DFT results

- KYIn2I5Cl [P1]: GGA-PBEsol hole mass (harmonic mean over directions) 1.011 m_e, shear modulus (Hill average) 2.73 GPa, Young's modulus (Hill average) 7.60 GPa, highest zone-centre vibration of the computed cell 242.8 cm⁻¹, energy of mixing from KYIn2Cl6 and KYIn2I6 in the R3 structure 1.032 meV/atom, Poisson's ratio (Hill average) 0.394
- GdSbO4 [P2/c]: PBEsol+SOC (remark: doubtful) hole mass (harmonic mean over directions) 1.691 m_e
- Cs2AgRhCl6 [P-3m1]: r²SCAN hole mass (harmonic mean over directions) 2.885 m_e
- Sc2InYN4 [P2/m]: GGA-PBEsol (remark: doubtful: two programs disagree under PBEsol) hole mass (harmonic mean over directions) 0.396 m_e
- SrInO6I [P312]: r²SCAN hole mass (harmonic mean over directions) 4.764 m_e
- Na2Li3InO4 [C2]: r²SCAN hole mass (harmonic mean over directions) 1.564 m_e, highest zone-centre vibration of the computed cell 609.0 cm⁻¹, energy of mixing from Li5InO4 and Na5InO4 in the C2/m structure 30.77 meV/atom
- Sr4Te3S [Pm-3m]: GGA-PBEsol hole mass (harmonic mean over directions) 0.342 m_e, shear modulus (Hill average) 23.82 GPa, Young's modulus (Hill average) 59.21 GPa, highest zone-centre vibration of the computed cell 148.2 cm⁻¹, energy of mixing from SrS and SrTe in the Fm-3m structure 68.96 meV/atom, Poisson's ratio (Hill average) 0.243
- Na2RuO2Cl4 [I4/mmm]: DFT-LDA (remark: doubtful) hole mass (harmonic mean over directions) 1.931 m_e
- Ga2Al2PSb2As [C2]: GGA-PBEsol hole mass (harmonic mean over directions) 0.206 m_e, shear modulus (Hill average) 36.51 GPa, Young's modulus (Hill average) 92.04 GPa, highest zone-centre vibration of the computed cell 400.9 cm⁻¹, energy of mixing from Ga2Al2PAs3 and Ga2Al2PSb3 in the Fmm2 structure 4.283 meV/atom, Poisson's ratio (Hill average) 0.260
- Ca4MgZnP2As2 [Cm]: r²SCAN hole mass (harmonic mean over directions) 0.516 m_e, highest zone-centre vibration of the computed cell 369.1 cm⁻¹, energy of mixing from Ca2MgPAs and Ca2ZnPAs in the Cmc21 structure 3.942 meV/atom
- RbNaH2Cl4 [I422]: PBEsol+D3(BJ) (remark: doubtful) hole mass (harmonic mean over directions) 1.188 m_e
- Cs2RbTlF4 [P2/m]: HSE12s (remark: doubtful) hole mass (harmonic mean over directions) 1.771 m_e
- K2CaHfS4 [P2/m]: GGA-PBEsol hole mass (harmonic mean over directions) 0.535 m_e, shear modulus (Hill average) 29.94 GPa, Young's modulus (Hill average) 73.91 GPa, Poisson's ratio (Hill average) 0.234, longitudinal speed of sound in a polycrystal 4.830 km/s
- CsLaS2O8 [P-3m1]: r²SCAN (remark: doubtful) hole mass (harmonic mean over directions) 2.851 m_e
- InGaY2N4 [R3m]: DFT-LDA hole mass (harmonic mean over directions) 0.424 m_e
- CaSiAs2 [I-42d]: AM05 hole mass (harmonic mean over directions) 0.255 m_e
- Ag3Al2GaSe6 [C2]: DFT-LDA (remark: doubtful: the gap is so narrow that the bands may be inverted) hole mass (harmonic mean over directions) 0.128 m_e
- K2SnCd2Te4 [C2/m]: r²SCAN (remark: doubtful) hole mass (harmonic mean over directions) 0.625 m_e
- tetragonal scheelite LuNbO4: N12 hole mass (harmonic mean over directions) 2.117 m_e
- GaAl2NP2 [Cm]: GGA-PBEsol hole mass (harmonic mean over directions) 0.469 m_e, shear modulus (Hill average) 59.80 GPa, Young's modulus (Hill average) 151.8 GPa, Poisson's ratio (Hill average) 0.269, Vickers hardness (empirical estimate) 9.030 GPa
- LaGaSe2 [Pmn2_1]: LAK hole mass (harmonic mean over directions) 0.520 m_e
- CuTlGeS4 [I-4]: GGA-PBEsol hole mass (harmonic mean over directions) 0.279 m_e, shear modulus (Hill average) 18.87 GPa, Young's modulus (Hill average) 48.45 GPa, elastic constant C11 53.61 GPa, elastic constant C12 23.78 GPa
- Ba2PdPtH8 [C2/m]: SCAN+rVV10 hole mass (harmonic mean over directions) 0.666 m_e
- YClIBr [C2]: mBEEF (remark: doubtful) hole mass (harmonic mean over directions) 1.710 m_e
- CsLi2TaS4 [I-42m]: GGA-PBEsol hole mass (harmonic mean over directions) 1.149 m_e, shear modulus (Hill average) 9.62 GPa, Young's modulus (Hill average) 25.73 GPa, elastic constant C11 44.18 GPa, elastic constant C12 28.12 GPa, elastic constant C13 14.62 GPa
- BiSc3In2N6 [P3m1]: r²SCAN hole mass (harmonic mean over directions) 0.640 m_e
- SrSnO2 [Pmmn]: BEEF-vdW (remark: doubtful) hole mass (harmonic mean over directions) 1.994 m_e
- InGa2Al2As5 [R3m]: r²SCAN hole mass (harmonic mean over directions) 0.197 m_e
- Al2TeSe [R3m]: DFT-LDA hole mass (harmonic mean over directions) 0.296 m_e
- RbCs2TeH [P4/mmm]: mBJ hole mass (harmonic mean over directions) 0.919 m_e
- Cd2Nb2S7 [C2/m]: optB86b-vdW hole mass (harmonic mean over directions) 0.523 m_e
- BeHg2Zn2Se5 [I-4m2]: GGA-PBEsol hole mass (harmonic mean over directions) 0.108 m_e, shear modulus (Hill average) 23.57 GPa, Young's modulus (Hill average) 62.69 GPa, elastic constant C11 96.40 GPa, elastic constant C12 32.81 GPa